{"compound": "interstitial vanadium inside the layer in free-standing monolayer 2H-WS2", "method": "dielectric-dependent range-separated hybrid r2SCAN", "ground-state charge for electron chemical potential at midgap [e]": 0.00, "highest stable charge state [e]": 1, "smallest stable q (signed) [e]": -1}
{"compound": "gas-phase reaction Zn(C2H5)(acac) → Zn(C2H5)(CH3) + CH3C(O)CHCO", "system": "acac: acetylacetonate", "method": "optB88-vdW//PBE0-D3(BJ)", "remark": "the same calculation in ωB97M-V missed its lab check on main-group barriers; a bond opens before this saddle, over an unknown barrier", "enthalpy barrier at 298 K for one step [kJ/mol]": 211.0}
{"compound": "gas-phase reaction Rh(hfac)(CO)2 → Rh(CO)2 + hfac", "system": "hfac: hexafluoroacetylacetonato", "method": "ωB97M(2)//PBE0-D3(BJ)", "remark": "not checked against measurements", "bond dissociation enthalpy (BDE) at 298 K [kJ/mol]": 453.6}
{"compound": "elementary step *IrF₆ + *SiI₃ → *IrF₅ + *SiFI₃ on the Si-terminated (011) surface of IrSi (b < a < c setting)", "method": "harmonic transition-state theory on optB88-vdW//rev-vdW-DF2", "remark": "the same calculation in rev-vdW-DF2 missed its lab check on barriers; only an estimate, as no saddle converged", "log10 of the forward rate coefficient in s⁻¹ per surface site at 200 °C, for unit coverages of the reactants": -21.0, "log10 of the forward rate coefficient in s⁻¹ per surface site at 300 °C, for unit coverages of the reactants": -15.0, "log10 of the forward rate coefficient in s⁻¹ per surface site at 400 °C, for unit coverages of the reactants": -10.7, "log10 of the reverse rate constant in s⁻¹ at 300 °C, per site at unit coverages": -23.3}
{"compound": "surface reaction TiCl* → Ti* + Cl* on the N/Ti-terminated TiN(100) surface", "method": "optB88-vdW//rev-vdW-DF2", "remark": "the same calculation in rev-vdW-DF2 missed its lab check", "intrinsic activation energy of the surface step, from the adsorbed reactant [eV]": 1.12}
{"compound": "zinc-blende SiGe", "system": "V_Si, an ordered alloy, net spin 2 μB at charge -2 and 1 μB at charge -3", "method": "DD-r2SCAN", "remark": "the spin is unsure", "transition level ε(-3/-2) measured from the VBM [eV]": 1.08, "transition level ε(-3/-2) measured down from the CBM [eV]": 0.02}
{"compound": "the aqueous cleavage of the Si-O bond of Si(C3H7)(OH)2-OSiH3 (a cluster model of a low-k film or a silane's monolayer) by water", "system": "3 further explicit waters, in pure water, associative path", "method": "ωB97M-V/SMD//B3LYP-D4", "remark": "this method missed its lab check; the change with temperature is unreliable", "Gibbs free energy of activation ΔG‡ at 80 °C for the greatest climb from the reactants or any previously reached minimum [kJ/mol]": 125.9, "log10 of the pseudo-first-order Eyring rate constant per bond in s⁻¹ at 80 °C in pure water": -5.7, "Gibbs free energy of activation ΔG‡ at 160 °C for the greatest climb from the reactants or any previously reached minimum [kJ/mol]": 142.3, "log10 of the pseudo-first-order Eyring rate constant per bond in s⁻¹ at 160 °C in pure water": -4.2}
{"compound": "CH₄/InP(110) adsorption system with a bare substrate", "system": "coverage 0.68 per nm², intact", "method": "r2SCAN+rVV10", "shortest nonbonded C···In distance between adsorbate C and surface In [Å]": 3.10, "largest change in d(C–H) from the free to the adsorbed molecule [Å]": 0.004}